First-principles data

r2SCAN-D4//ωB97X-D3(BJ) run on gas-phase dissociative electron attachment e⁻ + TiPhCl3 → TiCl3 + Ph⁻ (remark: not checked against measurements) finished: thermochemical threshold at 0 K = 1.86 eV
ωB97M-V/SMD//B3LYP-D4 run on second intermediate in the aqueous cleavage of the Ge-H bond of GeH(SiH3)F-H (a cluster model of SiGe) by OH⁻, 3 further explicit waters, etchant at 1 mol/L, associative path; at this point: with the bond broken and a new group on the center finished: IAO charge on the central Ge atom = 1.05 e, IAO charge on the leaving H = -0.53 e, Wiberg bond order of the new Ge–O bond = 0.84
a mean-field microkinetic model on rev-vdW-DF2 (worse than guessing on published processes) run on thermal ALD of NbSi2 on Si-terminated NbSi2(10-12) from NbI5, then SiH3CH3, doses: 10 Pa for 2 s then 100 Pa for 10 s, with 5 s purges (remark: this model missed its lab check; some by-products' volatility is assumed; saturation is unsure, as dense layers rebuild the surface; no growth of NbSi2, with solid NbC favoured; that may be false, as this functional puts deposition too far uphill; the outcome rests on a by-product's vapour pressure, which is very unsure) finished: net Nb growth per cycle at 100 °C = -0.0085 atoms/nm², net Si growth per cycle at 100 °C = -0.017 atoms/nm²
r2SCAN+rVV10//rev-vdW-DF2 run on reaction AlCpCl* → AlCl* + (Cp)* on Al-terminated γ-TiAl(110) (remark: this method puts whole depositions too far uphill; the slab's lower magnetic state isn't used) finished: ΔEr (each adsorbed species calculated separately) = 0.29 eV
DFT-HSE06 run on theta-Al₂O₃, nitrogen-for-oxygen substitution paired with an aluminum vacancy, global-minimum configuration found for each charge state (remark: not checked against measurements) finished: relaxation volume for q = -2, EF at the VBM = 0.0 Å3, relaxation volume in charge state -2 with the Fermi level at the conduction band minimum = -14.5 Å3
CCSD(T)//ωB97X-D3(BJ) run on the gas-phase dissociation FeOBr2 → FeOBr + Br (remark: not checked against measurements; some of this molecule's thresholds have a large triples correction) finished: bond dissociation energy (BDE) at 0 K = 1.73 eV
RPBE on r2SCAN geometries run on WSi₂ (I4/mmm), Na in solid solution, chemical potentials bounded by the elemental phases or spontaneous vacancy formation, competing compounds not considered (remark: not checked against measurements; may not be converged with the cell's size; this route is in doubt) finished: equilibrium activation energy for diffusion by the interstitial mechanism, relative to its most stable site (W-rich limit) = 7.23 eV, equilibrium activation energy for diffusion by the interstitial mechanism, relative to its most stable site (Si-rich limit) = 6.91 eV
r2SCAN+rVV10 run on Si(100)-(2×1):H with one H bonded to each Si of every dimer, gain peak (mostly the antisymmetric deformation of CH3 bonded to N; the lower in wavenumber of 2 such) in the infrared difference spectrum (after less before, reacting groups only, field normal to the surface, 20 cm-1 line width) of the step Si-H* + Hf(NEtMe)4 → Si-Hf(NEtMe)3* + HNEtMe, lateral cell size 1.2 nm² (remark: not checked against measurements; this method's intensities are noisy on Si and Ge, and weak ones by twofold or more; the product may have lower forms) finished: IR intensity gained per cell (single-line equivalent at equal height) = 5.7 km/mol
PBE0-D3(BJ)//ωB97X-D3(BJ) run on the gas-phase ion-pair formation e⁻ + LuF2 → LuF⁺ + F⁻ + e⁻ (remark: not checked against measurements) finished: thermochemical threshold at 0 K = 9.62 eV
r2SCAN-D4//ωB97X-D3(BJ) run on the gas-phase dissociative electron attachment e⁻ + NiCl(NH2) → Ni(NH2)⁻ + Cl (remark: not checked against measurements; a ground state's spin is unsure) finished: thermochemical threshold at 0 K = 3.60 eV
transition-state theory with Eckart tunneling on r2SCAN-D4//ωB97X-D3(BJ) run on the gas-phase protolysis Pt(acac)2 + HI → Pt(acac)I + Hacac, Hacac: acetylacetone (enol), acac: acetylacetonate (remark: the same calculation in ωB97M-V missed its lab check on rates) finished: log₁₀ of the rate coefficient in cm³ molecule⁻¹ s⁻¹ at 100 °C in the high-pressure limit = -26.7, log₁₀ of the rate coefficient in cm³ molecule⁻¹ s⁻¹ at 200 °C in the high-pressure limit = -23.9, log₁₀ of the rate coefficient in cm³ molecule⁻¹ s⁻¹ at 300 °C in the high-pressure limit = -22.0, log₁₀ of the rate coefficient in cm³ molecule⁻¹ s⁻¹ at 400 °C in the high-pressure limit = -20.6
r2SCAN-D4//ωB97X-D3(BJ) run on polar dissociation of an isolated SbO₂Cl molecule to SbOCl⁺ and O⁻ by electron impact (remark: not checked against measurements) finished: thermochemical threshold at 0 K = 10.73 eV
LC-ωPBE-D3(BJ)/SMD//B3LYP-D4 run on the aqueous cleavage of the Si-O bond of Si(OSiH3)2(OH)-OH (a cluster model of SiO2) by H3PO4, 3 further explicit waters, etchant at 1 mol/L, associative path (remark: this method missed its lab check) finished: overall free-energy barrier ΔG‡ (25 °C, largest climb from the reactants or any earlier minimum) = 61.7 kJ/mol, log10 of the reaction rate per bond in 1/s from the Eyring equation at 25 °C with 1 M etchant = 2.0
PBEsol + Boltzmann transport with a constant relaxation time run on Ca₃Ir₄Si₄ (I4̄3m), structure optimized with r2SCAN (remark: the same calculation in r2SCAN missed its lab check on Hall coefficients for a constant mean free path) finished: ordinary Hall effect (OHE) coefficient at 295 K (weak field, negative for electrons) = -22.7 ×10⁻¹⁰ m³/C
LAK on r2SCAN geometries run on a-InGaZnO₄ obtained at a quenching rate of 270 K ps⁻¹, O atom (bonded to 2 In and 1 Ga at 1.83 to 2.30 Å), pristine, quenched model 4 (remark: such values missed their lab check; a learned potential made the glass) finished: ¹⁷O quadrupole coupling constant (C_Q) = 5.05 MHz
DFT (LDA) run on polar orthorhombic (space group No. 29) Hf₀.₅Zr₀.₅O₂ co-substituted with La (3.12% of cation sites) and Ga (3.12% of cation sites) plus compensating O-site vacancies (1.56% of O sites), cell relaxed to zero stress, single Hf₁₅Zr₁₅LaGaO₆₃ SQS, all units switched together via the tetragonal structure (remark: not checked against measurements; the tetragonal structure is distorted) finished: transition-state energy for polarization switching, relative to the initial polar state = 50.1 meV per formula unit, energy of the switched state referenced to the as-built state, dopants staying on the same sites = 25.3 meV per formula unit, switched charge density along c divided by two (Ps) = 50.5 μC/cm2
LAK on r2SCAN geometries run on amorphous indium zinc oxide with an atomic In:Zn ratio of 1:1, O atom (bonded to 3 In and 1 Zn; 2.83 Å from the defect) at an O vacancy (charge +2; the missing O was bonded to 2 In and 2 Zn; nearest metals Zn at 2.3 Å, In at 2.5 Å, In at 2.7 Å, Zn at 3.1 Å and Zn at 3.2 Å) (remark: such values missed their lab check; a learned potential made the glass) finished: ¹⁷O quadrupole coupling constant (C_Q) = 2.12 MHz
PW6B95-D3(BJ)//ωB97X-D3(BJ) run on gas-phase reaction RuO4 + HOSiH2OSiH2OH → RuO3(OSiH2OSiH2OH)(OH), path: proton relay through the neighboring OH; second reactant: a molecular model of a pair of neighbouring silanols; surface modeled: silica (remark: not checked against measurements; the direct proton transfer may be lower) finished: ΔH‡(298 K) relative to separated reactants on the singlet surface = 125.2 kJ/mol
LAK on r2SCAN geometries run on amorphous indium gallium oxide with an atomic In:Ga ratio of 1:1, Ga atom (bonded to 4 O; 3.34 Å from the defect) at interstitial H (charge +1; as a hydroxyl; nearest metals Ga at 2.4 Å, In at 2.7 Å, In at 2.8 Å, Ga at 3.1 Å and Ga at 3.3 Å) (remark: such values missed their lab check; a learned potential made the glass; the sign means little, as η is near 1) finished: ⁷¹Ga C_Q = -4.0 MHz
DD-RSH-CAM run on YAl3N4 (Cm), La on Y's site, an ordered alloy finished: E_ZPL (electron capture, initial charge +1) = 3.27 eV, reorganisation energy λ for electron capture by a centre of charge +1 = 0.78 eV, mean phonon energy of the q → q − 1 electron-capture transition with q = +1 = 68 meV, HR factor S, lower limit (e⁻ capture, charge state +1) = 11.5, classical ΔEb for nonradiative electron capture at charge +1 = 1.98 eV, peak photon energy emitted if electron capture by the +1 charge state is radiative = 2.49 eV
PBEsol with spin-orbit coupling run on monolayer In₂Se₃ with the α-In₂Se₃-type structure, ε_biaxial = +2%, optimised from a polar initial guess, 4-coordinated metal side down and 6-coordinated side up (remark: not checked against measurements) finished: VBM with respect to the top-side vacuum level (at 0.35 of the way from Γ to M) = -6.416 eV, EC(Γ) − E_vac,top = -5.701 eV
B2GP-PLYP-D3(BJ)//ωB97X-D3(BJ) run on gas-phase dissociative ionization e⁻ + TaCl4(SMe) → TaCl3(SMe) + Cl⁺ + 2 e⁻ (remark: not checked against measurements) finished: thermochemical threshold at 0 K = 16.63 eV
r2SCAN-D4//ωB97X-D3(BJ) run on the gas-phase dissociative ionization e⁻ + SiEt4 → SiEt3 + C2H5⁺ + 2 e⁻ (remark: not checked against measurements) finished: thermochemical threshold at 0 K = 11.69 eV
transition-state theory on rev-vdW-DF2//r2SCAN+rVV10 (no better than guessing on published processes) run on pair of bare Cu(111) and, as its reference, amorphous SiO₂ with 4.1 OH/nm², initial uptake of tetraisopropoxohafnium after the inhibitor acetylacetone (enol) (100 Pa; a layer with a one-molecule gap in each cell wherever it stays), P_prec = 10 Pa (remark: this method missed its lab check on sticking probabilities; first steps on ideal surfaces, not a film's selectivity; one patch of a glass that a learned potential made; the limits are for a further step that takes 1 s or no time; the slab has a lower form; this approach missed its lab check on selectivity; uptake on Cu(111) may be too low) finished: lower limit of log10 r_uptake(Cu(111)) − log10 r_uptake(SiO₂) at 150 °C = -2.8, lower limit of log10 r_uptake(Cu(111)) − log10 r_uptake(SiO₂) at 250 °C = -3.8, lower limit of log10 r_uptake(Cu(111)) − log10 r_uptake(SiO₂) at 350 °C = -4.3, upper limit of log10(R_Cu(111)/R_SiO₂) for uptake at 150 °C = 0.0, upper limit of log10(R_Cu(111)/R_SiO₂) for uptake at 250 °C = -0.7, upper limit of log10(R_Cu(111)/R_SiO₂) for uptake at 350 °C = -1.6